DFT results

| compound | space group | case | method | remark | result |
|---|---|---|---|---|---|
| NiCu9 | Cm | - | GAM | - | density of states within about 0.2 eV of the Fermi level 0.365 states/eV per atom |
| AuBiO2 | C2/m | - | DFT-r2SCAN | doubtful: it includes the strain energy of another functional's geometry | formation energy -0.8 eV/atom |
| Au2Pd2SnBi | Cmcm | - | PET-OMat-S (machine-learned potential) | - | lowest optical phonon at the zone centre (negative if imaginary) 25.28 cm⁻¹ |
| MgCdHg2Se4 | P-1 | -1.2% biaxial strain in the (010) plane | DFT-PBEsol | - | hole mass (harmonic mean over directions) 0.536 m_e; energy relative to the unstrained cell 1.201 meV/atom; mean in-plane stress, positive in tension -0.583 GPa |
| In4SiO8 | C2/m | - | SevenNet-0 (machine-learned potential) | - | shear modulus (Hill average) 44.91 GPa; Young's modulus (Hill average) 117.4 GPa; Poisson's ratio (Hill average) 0.307; longitudinal speed of sound in a polycrystal 5.293 km/s; transverse speed of sound in a polycrystal 2.794 km/s; elastic Debye temperature 389.0 K |
| Zr3TiNb2Ge4 | Amm2 | - | DFT-PBEsol | - | volume 17 Å³/atom |
| K2NiCl5 | I4mm | - | DFT (LDA) | doubtful: it includes the strain energy of another functional's geometry | formation energy -1.4 eV/atom |
| C12H24N2S2 | P-1 | at 1.5 GPa | DFT (LDA) | - | hole mass (harmonic mean over directions) 6.687 m_e |